Calculated properties

When an isolated Ir adatom on Al(111) is calculated with r2SCAN+rVV10, the distance to the closest Al atom at the transition state for the easiest surface hop is 2.31 Å, the adatom z coordinate at the saddle point of the easiest hop, with the clean surface's topmost atom at z = 0 is 1.57 Å and the adatom local spin magnetic moment, magnitude, by Hirshfeld analysis at the saddle of the minimum-barrier hop is 0.00 μB.